BaLaFe2O6 (space group Fm-3m) was studied in HSEsol, where its largest spin moment on one atom equals 3.688 μB.